DFT results

W (Im-3m), randomly placed Zn atoms on W sites, 6.0 per 100 lattice sites, atoms at rest, averaged over directions; LDA + Kubo-Greenwood on PBEsol geometries (remark: spin-orbit coupling, which is left out, would probably raise it); residual resistivity ρ0 47.3 μΩ cm; concentration-normalised residual resistivity of the defects 7.9 μΩ cm per % of sites
AlIr (Pm3̄m), nitrogen atoms inserted at random interstitial positions, 11.8 per 100 host lattice sites, initially placed at the site picked by a machine-learned interatomic potential, static ions, orientationally averaged; PBEsol + Kubo-Greenwood (remark: not checked against measurements; spin-orbit coupling, which is left out, would probably raise it; the interstitials may not be on their most stable site; another site could change it twofold or more; many interstitials left their starting site); residual resistivity ρ0 194 μΩ cm; concentration-normalised residual resistivity of the defects 16 μΩ cm per % of sites
NiSi (Pnma), randomly placed Nb atoms on Ni sites, 3.1 per 100 lattice sites, or 6% of the Ni sites, atoms at rest, averaged over directions; LDA + Kubo-Greenwood on PBEsol geometries; residual resistivity ρ0 94.4 μΩ cm; concentration-normalised residual resistivity of the defects 30 μΩ cm per % of sites
CuAl2 (I4/mcm), randomly placed Zr atoms on Al sites, 6.2 per 100 lattice sites, or 9% of the Al sites, atoms at rest, averaged over directions; PBEsol + Kubo-Greenwood (remark: many defects may have changed form on relaxing; not fully relaxed); residual resistivity ρ0 69.7 μΩ cm; concentration-normalised residual resistivity of the defects 11 μΩ cm per % of sites